{"formula": "Rb2AgRhCl6 (110)", "sg": "#225", "case": "10.5 Å slab", "xc": "vdW-DF", "electron affinity [eV]": 5.55}
{"formula": "Rh3CuZn2", "case": "thin (010)-oriented layer, roughly 13 Å in thickness, a {110} face of the cubic parent, outermost copper substituted with nickel", "xc": "DFT (PBEsol)", "density of states within about 0.2 eV of the Fermi level [states/eV per atom]": 1.253, "spin polarisation near the Fermi level [%]": -11.57, "largest spin moment on one atom [μB]": 0.588}
{"formula": "V13Cr3", "sg": "#38", "case": "neutral vanadium antisite on the chromium site (next to 1 Cr and 7 V), 32-atom host supercell", "xc": "r2SCAN+rVV10", "density of states within about 0.4 eV of the Fermi level [states/eV per atom]": 1.355}
{"formula": "HfSnPtSe6", "sg": "#8", "case": "two-dimensional crystal, 1-layer-thick film", "xc": "r2SCAN+D3(BJ)", "cleavage energy [J/m²]": 0.35}
{"formula": "Fe3Pt", "sg": "Pm-3n", "case": "neutral Fe-on-Pt antisite, 32-atom cell", "xc": "TASK", "density of states within about 0.4 eV of the Fermi level [states/eV per atom]": 0.480, "spin polarisation near the Fermi level [%]": -47.42, "net spin moment of the cell [μB]": 78.08, "largest spin moment on one atom [μB]": 3.124}
{"formula": "YAu3", "sg": "#59", "case": "substitutional copper impurity at the gold site (site 1 of 2), 1 in every 24 substituted", "xc": "PET-MAD-S 1.6 (machine-learned potential)", "substitution energy [eV]": 0.75}
{"formula": "SnBiSe3 (010)", "sg": "#11", "case": "4.0 Å slab", "xc": "r2SCAN+D3(BJ)+SOC", "remark": "doubtful: the gap is so narrow that the bands may be crossed or inverted", "calculated band gap [eV]": 0.12}
{"formula": "Ti4VPd3", "sg": "#123", "case": "neutral palladium vacancy (site 2 of 2), 32-site supercell, all Δμ = 0 relative to the elemental phases", "xc": "r2SCAN meta-GGA", "remark": "doubtful: it includes the strain energy of another functional's geometry", "formation energy [eV]": 2.39}
{"formula": "Sr4ZnIn3", "sg": "P4/mmm", "xc": "MACE-MPA-0 (machine-learned potential)", "volume [Å³ per atom]": 33.2}
{"formula": "MgScCo4B4", "sg": "#123", "case": "neutral magnesium vacancy, 40-atom host supercell", "xc": "TM", "density of states within about 0.4 eV of the Fermi level [states/eV per atom]": 0.403}
{"formula": "Ti2PtAgAl2 (11-20)", "sg": "#187", "case": "6.6 Å slab", "xc": "HSE06 hybrid DFT", "remark": "doubtful: it includes the strain energy of another functional's geometry", "surface energy [J/m²]": 1.80}
{"formula": "CuAgZnSiS2Te2", "sg": "#5", "xc": "DFT (PBEsol)", "energy of mixing from Cu2ZnSiS2Te2 and Ag2ZnSiS2Te2 in the Fmm2 structure [meV/atom]": 3.014}
{"formula": "PbCN2 (lead carbodiimide)", "sg": "#62", "case": "two-dimensional crystal, 2-layer-thick film", "xc": "DFT-LDA", "cleavage energy [J/m²]": 0.52}
{"formula": "TaW2SnS8", "case": "Se substituting for S (next to 3 W) in a sheet, 1 in 32", "xc": "DFT (PBEsol)", "density of states within about 0.4 eV of the Fermi level [states/eV per atom]": 0.298}
{"formula": "La6NiSn2", "sg": "#225", "case": "substitutional zinc impurity at the nickel site, 1 in every 4 substituted", "xc": "HSE06 hybrid DFT", "density of states within about 0.4 eV of the Fermi level [states/eV per atom]": 0.846}
{"formula": "HfMnSi", "sg": "#62", "case": "substitutional arsenic impurity at the silicon site, 25% As substitution", "xc": "DFT (PBEsol)", "density of states within about 0.4 eV of the Fermi level [states/eV per atom]": 0.675, "net spin moment of the cell [μB]": 6.579, "largest spin moment on one atom [μB]": 1.937}